According to vdW-DF-cx, Ru2Ni6InSi15 [Cm] has a DOS near E_F (about ±0.4 eV) of 0.264 states/eV per atom.

According to r2SCAN+SOC, a tantalum dopant on a scandium site in NaCl-type scandium monosulfide (1 of 16 replaced) has a DOS near E_F (about ±0.4 eV) of 0.556 states/eV per atom.

According to LDA, titanium disilicide [P21/m] has a DOS near E_F (about ±0.4 eV) of 0.287 states/eV per atom.

At the HSE06 level, a germanium dopant on an aluminum site in γ′-Pt3Al (1 of 8 replaced) shows a DOS near E_F (about ±0.4 eV) of 0.468 states/eV per atom.

According to HSE06, HfZr2NbZn8 [Cm] has a DOS near E_F (about ±0.4 eV) of 0.708 states/eV per atom.

According to TM, MgAuZn2 [I4/mmm] has a DOS near E_F (about ±0.4 eV) of 0.242 states/eV per atom.

According to r2SCAN, a neutral native silicon interstitial in Ti5GeSi2 [Ama2] (32-atom simulation cell) has a DOS near E_F (about ±0.4 eV) of 0.627 states/eV per atom.

At the HISS level, a lead dopant on an indium site (9-fold site) in CoAuIn3 [P3m1] (1 of 18 replaced) shows a DOS near E_F (about ±0.4 eV) of 0.248 states/eV per atom.

According to GAM, a neutral native bromine interstitial in CuMnBr6 [C2/m] (24-atom simulation cell) has a DOS near E_F (about ±0.4 eV) of 0.701 states/eV per atom, a spin polarization near E_F of 43.65 %, a net spin magnetization integrated over the cell of 7.142 μB and a max. atomic spin moment m_s of 3.615 μB.

At the BEEF-vdW level, a neutral missing nickel atom (site 2 of 4) in IrNi2CuAl4 [Pmm2] (32-atom simulation cell) shows a DOS near E_F (about ±0.4 eV) of 0.320 states/eV per atom.

At the PBEsol level, a neutral native nitrogen interstitial in Ta4CN [C2/m] (36-atom simulation cell) shows a DOS near E_F (about ±0.4 eV) of 0.351 states/eV per atom.

According to PBEsol, a lanthanum dopant on a strontium site (20-fold site) in SrCu3 [C2/m] (1 of 9 replaced) has a DOS near E_F (about ±0.4 eV) of 0.478 states/eV per atom.

According to rMS-RPBEl, Ni substituting for Pd in Sc2Pd2Ag [P4/mbm] (1 in 12) has a DOS near E_F (about ±0.4 eV) of 0.649 states/eV per atom.

According to PBEsol, ZrPtPd2 [P4/mmm] has a DOS near E_F (about ±0.4 eV) of 0.476 states/eV per atom.

According to r2SCAN+SOC, Sc4InSeS2 [P2/m] has a DOS near E_F (about ±0.4 eV) of 0.465 states/eV per atom.

At the optB88-vdW level, a silver dopant on a ruthenium site in CsCl-type ruthenium monosilicide [Pm-3m] (1 of 16 replaced) shows a DOS near E_F (about ±0.4 eV) of 0.286 states/eV per atom.

At the r2SCAN+SOC level, neutral interstitial xenon in Sr2Cu4GaSn3 [P-4m2] (30-atom simulation cell) shows a DOS near E_F (about ±0.4 eV) of 0.335 states/eV per atom.

According to optB88-vdW, HfZr2Se3Te3 [P3m1] has a DOS near E_F (about ±0.4 eV) of 0.250 states/eV per atom.

According to r2SCAN+SOC, GeSi11C2 [Cm] has a DOS near E_F (about ±0.4 eV) of 0.043 states/eV per atom.

According to optB88-vdW, Ca3Pd8Au [Cm] has a DOS near E_F (about ±0.4 eV) of 0.569 states/eV per atom.

At the HSE06 level, Y2Si3Ge3 [C2/m] shows a DOS near E_F (about ±0.4 eV) of 0.295 states/eV per atom.

According to r2SCAN-L, Br substituting for P in MnP-type WP [Pnma] (1 in 16) has a DOS near E_F (about ±0.4 eV) of 0.528 states/eV per atom.

According to r2SCAN, a neutral missing zinc atom in Sc3Co2Zn3 [P-62m] (24-atom simulation cell) has a DOS near E_F (about ±0.4 eV) of 0.715 states/eV per atom.

At the r2SCAN+D3(BJ) level, Ta8BiS15 [R3m] shows a DOS near E_F (about ±0.4 eV) of 0.464 states/eV per atom.

According to r2SCAN+rVV10, a neutral palladium antisite on the nickel site (site 3 of 3) in PdNi3Se6 [R3] (30-atom simulation cell) has a DOS near E_F (about ±0.4 eV) of 0.542 states/eV per atom.

According to r2SCAN, a silicon dopant on a germanium site (site 2 of 2) in SrGe3 [I4/mmm] (1 of 24 replaced) has a DOS near E_F (about ±0.4 eV) of 0.376 states/eV per atom.

According to SCAN+rVV10, Ag2AlGaTe4 [Pc] has a DOS near E_F (about ±0.4 eV) of 0.100 states/eV per atom.

At the PBEsol level, Lu5ScIn2O [I4mm] shows a DOS near E_F (about ±0.4 eV) of 0.864 states/eV per atom and a formation energy referenced to the Fm-3m phases of Sc6In2O and Lu6In2O of 5.891 meV per atom.

At the HSE06 level, Au2AgZn [P4/mmm] shows a DOS near E_F (about ±0.4 eV) of 0.223 states/eV per atom.

At the PBEsol level, a neutral missing indium atom (12-fold site) in CaMnIn5 [P4/mmm] (28-atom simulation cell) shows a DOS near E_F (about ±0.4 eV) of 0.536 states/eV per atom, a net spin magnetization integrated over the cell of 0.000 μB and a max. atomic spin moment m_s of 3.187 μB.

At the HSE06 level, a neutral magnesium antisite on the silicon site in magnesium silicide [P4/nmm] (24-atom simulation cell) (remark: doubtful) shows a DOS near E_F (about ±0.4 eV) of 0.235 states/eV per atom.

According to vdW-DF-cx, Ti substituting for Y (15-fold site) in Y5Si3 [P63/mcm] (1 in 20) has a DOS near E_F (about ±0.4 eV) of 0.690 states/eV per atom.